Simulation summary

crystal	case	functional	remark	Fermi level, counted upwards from the conduction band minimum, at which the ion takes two electrons and parts into a neutral O vacancy and a distant ion (charge +1) [eV]
chlorine incorporated in place of oxygen in an amorphous oxide of In, Ga and Zn in the atomic ratio 2:1:1	site-averaged value	r2SCAN meta-GGA	a learned potential made the glass; not checked against measurements; the sites that gave a value needn't be typical	0.51
fluorine substituting for oxygen in amorphous InGaZnO4 generated with a cooling rate of 3 K/ps	O site with Zn–O = 1.98 Å and In–O = 2.15, 2.17, 2.19 Å before defect formation	DD-PBE0	a learned potential made the glass; not checked against measurements; one site in one model	0.45
fluorine incorporated in place of oxygen in an amorphous oxide of In, Ga and Zn in the atomic ratio 2:1:3	site: O, original bond lengths: O–Zn 1.94 and 1.97 Å, O–In 2.12 and 2.27 Å	HSE06 (relaxed in HSE06)	a learned potential made the glass; not checked against measurements; one site in one model	0.50
Cl on O's site in amorphous In-Ga-Zn oxide (In:Ga:Zn = 3:2:1)	at an O site originally bonded to Ga at 1.89 Å, Zn at 1.94 Å, In at 2.18 Å, In at 2.49 Å	DD-PBE0	a learned potential made the glass; not checked against measurements; one site in one model; includes a lasting rearrangement of the glass	0.38
one F atom replacing one O atom in amorphous In-Ga oxide (In:Ga atomic ratio 3:1)	O site with Ga–O = 1.91 Å and In–O = 2.20, 2.21, 2.33 Å before defect formation	HSE06 hybrid DFT	a learned potential made the glass; not checked against measurements; one site in one model; includes a lasting rearrangement of the glass	1.01
F on O's site in amorphous In-Ga-Zn oxide (In:Ga:Zn = 1:2:1)	at an O site originally bonded to Ga at 1.84 Å, Ga at 1.87 Å, Zn at 2.33 Å	DD-PBE0	a learned potential made the glass; not checked against measurements; one site in one model	0.14
one F atom replacing one O atom in amorphous Ga-Zn oxide (Ga:Zn atomic ratio 1:1)	site-averaged value	HISS	a learned potential made the glass; not checked against measurements	-0.26
one F atom replacing one O atom in amorphous Ga-Zn oxide (Ga:Zn atomic ratio 2:1)	O site originally coordinated by two Ga at 1.80 and 1.84 Å and one Zn at 2.13 Å	r2SCAN meta-GGA	a learned potential made the glass; not checked against measurements; one site in one model	0.17